First-principles data

NbSi2C3 in P3m1, neutral Si vacancy (site 1 of 2), 24-atom cell by BLYP (remark: doubtful) => average DOS within approximately ±0.4 eV of the Fermi level 0.415 states/eV per atom
TaMoSe4 in P-6m2 by vdW-DF2 => average DOS within approximately ±0.4 eV of the Fermi level 0.371 states/eV per atom
hexagonal Cu1 K2 S4 Ti1 in P-6m2, Se_S (next to 3 Cu), 1 out of 16 by PW91 (remark: doubtful: the run may have ended in a false, metastable or unconverged electronic or spin state) => average DOS within approximately ±0.4 eV of the Fermi level 0.533 states/eV per atom, total magnetic moment per cell 0.000 μ_B, largest on-site spin moment 0.000 μ_B
hexagonal C1 S1 Ti2 in P63/mmc, neutral Va_Ti, 32 atoms per supercell by PBEsol => average DOS within approximately ±0.4 eV of the Fermi level 0.321 states/eV per atom
trigonal S1 Te1 W1 in P3m1 by r2SCAN => average DOS within approximately ±0.4 eV of the Fermi level 0.057 states/eV per atom
orthorhombic In3 N4 Y1 in Pmmm by SCAN => average DOS within approximately ±0.4 eV of the Fermi level 0.012 states/eV per atom
tetragonal Bi1 Sb1 Sr1 in P4/nmm by PBEsol => average DOS within approximately ±0.4 eV of the Fermi level 0.410 states/eV per atom
trigonal Nb1 Se2 Te2 W1 in P3m1, P_Se (next to 3 Nb), 1 out of 8 by rev-vdW-DF2 => average DOS within approximately ±0.4 eV of the Fermi level 0.431 states/eV per atom
Pt3SSe5 in P3m1, neutral Pt-on-S antisite, 36-atom cell by optB88-vdW => average DOS within approximately ±0.4 eV of the Fermi level 0.222 states/eV per atom
monoclinic C3 Ge2 Si4 Sn1 in Cm by PBEsol => average DOS within approximately ±0.4 eV of the Fermi level 0.167 states/eV per atom
trigonal C2 Ta3 W1 in P3m1, neutral Va_C (next to 3 Ta and 3 W), 24 atoms per supercell by PBEsol => average DOS within approximately ±0.4 eV of the Fermi level 0.494 states/eV per atom
A15 Nb3Ga, neutral Va_Ga, 32 atoms per supercell by r2SCAN => average DOS within approximately ±0.4 eV of the Fermi level 1.071 states/eV per atom
ordered W0.5Mo0.5AsI, 2D form by r2SCAN => average DOS within approximately ±0.4 eV of the Fermi level 0.408 states/eV per atom
trigonal C1 Ge1 Si4 in P3m1, neutral Si_Ge, 24 atoms per supercell by r2SCAN => average DOS within approximately ±0.4 eV of the Fermi level 0.093 states/eV per atom
hexagonal ReB2 in P63/mmc by PBEsol => average DOS within approximately ±0.4 eV of the Fermi level 0.220 states/eV per atom
hexagonal O6 Ti5 Zr1 in P-6 by PBE => average DOS within approximately ±0.4 eV of the Fermi level 0.198 states/eV per atom, ΔH_mix relative to TiO (P-62m) and ZrO (P-62m) 18.64 meV atom⁻¹
monoclinic Co1 Pt3 Si4 in P21/m by PBEsol => average DOS within approximately ±0.4 eV of the Fermi level 0.251 states/eV per atom
trigonal Hf1 Se4 Ta1 in P-3m1 by r2SCAN+D3(BJ) => average DOS within approximately ±0.4 eV of the Fermi level 0.327 states/eV per atom
Ga4Al2N5P in P3m1, neutral Al vacancy (next to 1 N), 36-atom cell by r2SCAN+SOC => average DOS within approximately ±0.4 eV of the Fermi level 0.051 states/eV per atom
NiAl in R-3m, Li substituting for Ni, 1 in 16 by PBE => average DOS within approximately ±0.4 eV of the Fermi level 0.493 states/eV per atom
cubic C1 Ge3 Si4 in P-43m by GFN1-xTB (tight binding) => average DOS within approximately ±0.4 eV of the Fermi level 0.167 states/eV per atom, ΔH_mix relative to SiGe (F-43m) and SiC (F-43m) 138.1 meV atom⁻¹
Ti3CN2 in P-3m1, O substituting for N, 1 in 8 by r2SCAN => average DOS within approximately ±0.4 eV of the Fermi level 0.381 states/eV per atom
MoVS3Te in P3m1 by PBE => average DOS within approximately ±0.4 eV of the Fermi level 0.391 states/eV per atom, spin polarisation of the electronic states near the Fermi level -28.96 %, largest on-site spin moment 0.693 μ_B
Cu3Au-type HfRh3, neutral Va_Rh, 32 atoms per supercell by TPSS => average DOS within approximately ±0.4 eV of the Fermi level 0.936 states/eV per atom
rhombohedral C2 Ta1 Y1 in R-3m, Hf_Ta, 1 out of 7 by LDA => average DOS within approximately ±0.4 eV of the Fermi level 0.202 states/eV per atom
YNbSi4 in Amm2, neutral Nb interstitial, 30-atom cell by PBE => average DOS within approximately ±0.4 eV of the Fermi level 0.378 states/eV per atom
cubic Au2 In1 Lu1 in Fm-3m, Sc_Lu, Sc doping level: 12.5% by PBE => average DOS within approximately ±0.4 eV of the Fermi level 0.377 states/eV per atom
rhombohedral ordered Ta0.5Nb0.5C in R-3m, Ta-site vanadium, 1 out of 7 by PBEsol => average DOS within approximately ±0.4 eV of the Fermi level 0.351 states/eV per atom
monoclinic Hf3 N6 Ti2 Zr1 in C2/m by PBEsol => average DOS within approximately ±0.4 eV of the Fermi level 0.378 states/eV per atom
L12 AgAu3 by PBE => average DOS within approximately ±0.4 eV of the Fermi level 0.285 states/eV per atom, Drude ħω_p (rms average over x, y and z) 8.013 eV, ρ0λ averaged over transport directions 9.678 10⁻¹⁶ Ω m², mixing enthalpy (reference states: Au and Ag, both in space group Fm-3m) -46.28 meV atom⁻¹
hexagonal Al1 C1 Mo1 Nb1 in P-6m2, neutral Va_Mo, 32 atoms per supercell by LAK => average DOS within approximately ±0.4 eV of the Fermi level 0.368 states/eV per atom
tetragonal Al1 Cr1 Mo1 in I4mm, Si_Al, Si doping level: 20% by PBEsol => average DOS within approximately ±0.4 eV of the Fermi level 0.759 states/eV per atom